Computed values

Q: What does ωB97M-V//ωB97X-D3(BJ) give for the gas-phase ion-pair formation e⁻ + dmap → (CH3)2NCH2C(O)CH3⁺ + H⁻ + e⁻ (parent molecule: 1-dimethylamino-2-propoxyl radical) (remark: not checked against measurements)?
A: The Eth (thermochemical, 0 K) is 7.47 eV.

Task: estimate the r2SCAN + SOC + Boltzmann transport with a constant mean free path result for TlMo6Se8 (space group R-3) (r2SCAN structure) (remark: the same calculation in r2SCAN missed its lab check).
Answer: 295 K Hall concentration (unsigned, from the mean Hall coefficient) 0.816 ×10²² cm⁻³ and Hall mobility μH at 295 K per nanometer of mean free path 1.52 cm²/(V s)

Task: estimate the vdW-DF2 result for C2H4 adsorbed on clean cubic TaN(100) (distorted) (associative (non-dissociative) adsorption at 0.65 nm⁻²) (remark: the same calculation in r2SCAN+rVV10 missed its lab check; the thin slab distorts; the surface is metastable, as it has a lower form).
Answer: electronic adsorption energy ΔE_ads, exothermic negative -1.08 eV

Q: What does r²SCAN give for a substitutional B impurity next to a substitutional Si impurity in cubic diamond (C) (global-minimum configuration found for each charge state)?
A: The trace of the relaxation volume tensor for q = +1, EF at the VBM is 10.3 Å^3, the trace of the relaxation volume tensor for q = +1, EF at the CBM is 11.1 Å^3, the strain derivative of the defect formation energy, dE_f/dε, for biaxial tension in the (001) plane, q = +1, EF at the VBM is -518 meV/%, the strain derivative of the defect formation energy for uniaxial stress along [110] (tensile strain positive), charge state +1, EF at the VBM, minimum over defect orientations is -312 meV/% and the maximum strain derivative of the defect formation energy over orientations, uniaxial tension along [110], charge state +1, Fermi level at the VBM is -200 meV/%.

Q: What does ωB97M-V//ωB97X-D3(BJ) give for gaseous GeH3 (name: germyl radical)?
A: The weight of Ge-centered 4p orbitals in the vertical-ionization hole orbital is 79 %, the weight of H-centered 1s orbitals in the vertical-ionization hole orbital is 9 %, the weight of Ge-centered 4s orbitals in the vertical-ionization hole orbital is 9 % and the rms radius of the hole orbital for vertical ionization is 1.6 Å.

Task: estimate the DD-RSH-CAM result for Cl at the F position in rhombohedral AlF3.
Answer: nearest-neighbour Cl–Al distance, charge state 0 2.16 Å and chlorine displacement from the lattice site in the 0 charge state 0.67 Å

Q: What does optB88-vdW//rev-vdW-DF2 give for SiCl2(CH3)2(ads) on Ir(111) (remark: the same calculation in rev-vdW-DF2 missed its lab check on binding energies)?
A: The Gibbs free energy change on adsorption (harmonic) at 200 °C and 10 Pa is 0.55 eV, the Gibbs free energy change on adsorption (harmonic) at 300 °C and 10 Pa is 0.79 eV and the Gibbs free energy change on adsorption (harmonic) at 400 °C and 10 Pa is 1.03 eV.

Q: What does HISS give for a regular Si-Si bond site with hydrogen added near the interface between SiO2 and a (001)-oriented Si substrate (model 2) (located in Si, interface 1 at a distance of 1.9 Å) (remark: one site in one model; not checked against measurements)?
A: The E(products) − E(reactants) for passivation by atom exchange with molecular H2, with εF at silicon midgap is 0.63 eV.

Q: What does optB88-vdW//r2SCAN+rVV10 give for the reaction N-H* + Ru(tmm)(CO)3 → N-Ru(CO)3(tmm·H)* (Ru(tmm)(CO)3 = tricarbonyl(trimethylenemethane)ruthenium) at a full inhibitor layer of benzenethiol (bound by PhSH + NH2* → C6H5S* + NH3; 3.4 per nm²) on NH2/NH-terminated amorphous Si3N4 (4.3 NH2/nm², 4.3 NH/nm²) (1.16 nm² supercell) (remark: not checked against measurements; from a constrained structure, not a true saddle; its edge-sharing tetrahedra may be unusually reactive; one patch of a glass that a learned potential made; the slab has a lower form)?
A: The TS energy relative to separated reactants is 3.26 eV, the Ea from the adsorbed state is 3.90 eV and the change in transition-state energy on inhibition, inhibited minus uninhibited, most favourable site on each surface is 3.13 eV.

Task: estimate the LDA result for ZrO2 (polar orthorhombic, Pca2_1) co-doped with Al on 6.25% and Ce on 3.12% of cation sites, with charge-compensating vacancies on 1.56% of the O sublattice (relaxed lattice parameters and positions (zero stress), one Zr29Al2CeO63 SQS, no configurational averaging) (remark: not checked against measurements).
Answer: mean high-frequency relative permittivity 5.48

Q: What does r2SCAN molecular dynamics give for a struck As lattice atom in GaAs (gallium arsenide) (space group No. 216) (primary knock-on atom with 4 bonds to Ga, given 27.1 eV of kinetic energy roughly 3° from [110], 33° from head-on with a bonded neighbor, aimed 0.2 Å wide of the As atom 4.0 Å ahead, one 144-atom simulation at 0 K)?
A: The potential energy relative to the perfect crystal at 680.54 fs is 15.32 eV and the potential energy relative to the perfect crystal at 1018.04 fs is 12.37 eV.

Q: What does r2SCAN + harmonic transition-state theory give for H migration by the interstitial mechanism in VN (space group P-6m2) (no tunneling, in the slowest direction, within the (001) plane) (remark: not checked against measurements)?
A: The log₁₀ D (D in m²/s) at 100 °C is -30.8, the log₁₀ D (D in m²/s) at 400 °C is -19.5, the log₁₀ D (D in m²/s) at 800 °C is -14.3, the diffusion activation energy Q (from the slope of the Arrhenius plot at 400 °C) is 1.87 eV and the log10 of the diffusion pre-exponential factor D0 (m²/s) at 400 °C is -5.5.